First-principles data

RPBE gives Ti3Co20B6 (Fm-3m) (compare: mixture) a V<sub>RPBE</sub> of 10.19 Å³/atom, a RPBE enthalpy of formation ΔH<sub>f</sub> at 0 K of -0.317 eV/atom and a maximum atomic moment m<sub>max</sub> at the RPBE level of 1.18 μB.

RPBE gives Hf2GeN (P63/mmc) (compare: mixture) a V<sub>RPBE</sub> of 15.72 Å³/atom and a RPBE enthalpy of formation ΔH<sub>f</sub> at 0 K of -0.961 eV/atom.

RPBE gives Sc3Zr5N8 (R-3m) (compare: mixture) a V<sub>RPBE</sub> of 12.08 Å³/atom and a RPBE enthalpy of formation ΔH<sub>f</sub> at 0 K of -1.643 eV/atom.

RPBE predicts that orthorhombic NiNbB<sub>3</sub> (Cmcm, No. 63) (compare: mixture) has a V<sub>RPBE</sub> of 9.06 Å³/atom, a RPBE enthalpy of formation ΔH<sub>f</sub> at 0 K of -0.517 eV/atom and a maximum atomic moment m<sub>max</sub> at the RPBE level of 0.00 μB.